Simulation summary

- hydrogenated amorphous silicon carbon nitride (SiCN:H) with 21 at.% H (model composition Si46N32C26H28), reaction Si-N + NH3 → Si-NH2 + H-N of one molecule with one Si-N bond, mean value for 3 representative bonds: r2SCAN on r2SCAN+rVV10 geometries (remark: the same calculation in r2SCAN+rVV10 missed its lab check on reaction energies; the glass is a bond-switching model; this glass's gap and easiest reactions may be those of defects; many such bonds gave no path; at some sites the attacked bond doesn't fully break) reaction energy (from the free gas and the empty glass, negative if favourable) 1.77 eV
- amorphous HfO2 with 6.7×10¹⁴ OH/cm², reaction Hf(NEtMe)4 → HfC12H32N4(H)* (in which the surface's O-H bond parts, with what it took from the surface in brackets; Hf(NEtMe)4 = tetrakis(ethylmethylamido)hafnium) at a full inhibitor layer of acetylacetone (enol) (bound by Hacac + OH* → C5H7O2* + H2O; 3.3 per nm²), 1.19 nm² surface unit cell: optB88-vdW//r2SCAN+rVV10 (remark: not checked against measurements; a product has no bond to the surface, and might desorb; one patch of a glass that a learned potential made) reaction energy (from the separated reactants to the adsorbed products) 0.19 eV
- reaction Ir(cyclo[CCH2CH2CHCHCH2CH2CH])(Cp)* → Ir(Cp)* + cyclo[CCH2CH2CHCHCH2CH2CH]* on Ir(111): optB88-vdW//rev-vdW-DF2 (remark: this method puts whole depositions too far uphill) reaction energy (each species adsorbed separately) 0.16 eV
- reaction NbH2(Cp)* → NbH(Cp)* + H* on Si-terminated NbSi2(10-12): optB88-vdW//rev-vdW-DF2 (remark: this method puts whole depositions too far uphill; the surface itself rearranges) reaction energy (each species adsorbed separately) -0.18 eV
- Si(100)-(2×1), with one H on each dimer atom, carrying the product of Si-H* + RuCpEt(CO)2 → Si-RuEt(CO)2* + CpH, reaction RuEt(CO)2* + H2 → RuH(CO)2* + C2H6 (with further changes of bonds), 1.18 nm² surface unit cell: HSE06-D3(BJ)//r2SCAN+rVV10 (remark: not checked against measurements; other bonds change too) reaction energy (from the separated reactants to the adsorbed products) -0.88 eV, reaction energy (from the separated reactants to the separated products) -0.62 eV, desorption energy of the gaseous product 0.26 eV
- the reaction CH2CHO* → CHCHO* + H* on Cu(111): optB88-vdW//rev-vdW-DF2 (remark: not checked against measurements) reaction energy (each species adsorbed separately) 0.45 eV
- the reaction BH2N(C(CH3)(NCH3))(CH3)* → BHN(C(CH3)(NCH3))(CH3)* + H* on Ru(0001): rev-vdW-DF2 (remark: not checked against measurements) reaction energy (each species adsorbed separately) -0.13 eV
- amorphous WO3, OH coverage 4.1 nm⁻² (native WOx model), reaction [C4H9S]* + MoO2Cl2 → Cl* + [C4H9S]MoO2Cl at a full inhibitor layer of butanethiol (bound by BuSH + OH* → C4H9S* + H2O; 4.1 per nm²), 1.46 nm² surface unit cell: HSE06-D3(BJ)//r2SCAN+rVV10 (remark: not checked against measurements; one patch of a glass that a learned potential made; the separated products may be too high) reaction energy (from the separated reactants to the separated products) 0.38 eV
- −3.0% in-plane-strained GaN(0001) surface covered with H apart from the reacting site, reaction CH3* + H* → CH4(g) (recombinative desorption) at two neighbouring top atoms (Ga-CH3 and Ga-H), 3/4 ML H, 0.99 nm² supercell: rev-vdW-DF2//r2SCAN+rVV10 (remark: not checked against measurements) reaction energy (to the separated products) 1.92 eV, reaction energy (to the adsorbed products, before desorption) 1.84 eV, desorption energy of the gaseous product 0.08 eV
- amorphous Ta2O5 with 4.7×10¹⁴ OH/cm², reaction O-H* + Hf(NMe2)4 → O-Hf(NMe2)3* + HNMe2 (Hf(NMe2)4 = tetrakis(dimethylamido)hafnium) at a full inhibitor layer of acetylacetone (enol) (bound by Hacac + OH* → C5H7O2* + H2O; 3.1 per nm²), 1.27 nm² surface unit cell: r2SCAN+rVV10 (remark: not checked against measurements; one patch of a glass that a learned potential made; the separated products may be too high; the slab has a lower form) reaction energy (from the separated reactants to the separated products) -1.83 eV
- *Al(CH3)2BrCl → *Al(CH3)BrCl + *CH3 on the Al-terminated (110) facet of Al3Ta: optB88-vdW//rev-vdW-DF2 (remark: this method puts whole depositions too far uphill) reaction energy (each species adsorbed separately) -0.33 eV
- Si44N62H26 model of a-SiN:H with 20% hydrogen content, reaction Si-H + NH3 → Si-NH2 + H2 of one molecule with one Si-H bond, lowest identified by screening such bonds: PBE0-D3(BJ) on r2SCAN+rVV10 geometries (remark: the same calculation in r2SCAN+rVV10 missed its lab check on reaction energies; the glass is a bond-switching model) reaction energy (from the free gas and the empty glass, with the by-product removed to the gas, negative if favourable) -0.87 eV
- SiFI* dissociation to SiF* + I* on Si-terminated RhSi(011), a MnP-type structure indexed with b < a < c: rev-vdW-DF2 (remark: not checked against measurements) reaction energy (each species adsorbed separately) 0.05 eV
- non-crystalline Si3N4 with 4.3 surface NH2 and 4.3 surface NH per square nanometer, reaction BuNH2 → C4H11N* (in which the surface's N-Si bond parts; BuNH2 = butylamine), 1.16 nm² surface unit cell: HSE06-D3(BJ)//r2SCAN+rVV10 (remark: not checked against measurements; its edge-sharing tetrahedra may be unusually reactive; one patch of a glass that a learned potential made; other bonds change too; the slab has a lower form) reaction energy (from the separated reactants to the adsorbed products, with the surface annealed) -1.42 eV
- amorphous Si2N2O with 1.7 NH2, 3.4 OH and 3.4 NH per nm², reaction O-H* + B2H6 → O-BH2* + BH3* + H2 (with further changes of bonds), 1.18 nm² cell: HSE06-D3(BJ)//r2SCAN+rVV10 (remark: not checked against measurements; its edge-sharing tetrahedra may be unusually reactive; one patch of a glass that a learned potential made; other bonds change too; the slab has a lower form) reaction energy (from the separated reactants to the separated products) -0.27 eV
- bond scission in SiBr3Cl* yielding SiBr2Cl* + Br* on Si-terminated TiSi(210) (axes chosen so that b < c < a): r2SCAN+rVV10//rev-vdW-DF2 (remark: not checked against measurements) reaction energy (each species adsorbed separately) -1.85 eV